HSE06 with spin–orbit coupling run on Zn2GeS4 (I-42m), electrons as charge carriers finished: (PF/τ)_max (300 K, abs(S) ≥ 100 μV/K) = 5.4 ×10¹⁰ W/(m K² s)
r²SCAN+rVV10 run on orthorhombic silicon(IV) sulfide, T/K = 600 finished: lattice thermal conductivity κ_L = 5.5 W/mK, lattice thermal conductivity without isotope scattering = 5.6 W/mK, polycrystalline lattice thermal conductivity (100 nm grain size) = 4.7 W/mK, lattice thermal diffusivity (D_lat) = 3.5 mm²/s, isochoric volumetric heat capacity = 1.60 MJ/(m³ K), heat-capacity-weighted mean anharmonic linewidth relative to frequency (%) = 4.6